Calculated properties

Within vdW-DF-cx, Se_Br (next to 1 Cr and 2 Cu) in monoclinic CuCrBr₄ (#10) (1 in 16) is found to have a density of states within about 0.4 eV of the Fermi level of 0.534 states/eV per atom, a spin polarisation near the Fermi level of 63.44 %, a net spin moment of the cell of 11 μB and a largest spin moment on one atom of 3.099 μB.

the rhombohedral ordered Mg₀.₅Zn₀.₅O (112̄0) surface (#166) (4.6 Å film) was studied in LDA, where its ionization energy equals 4.66 eV.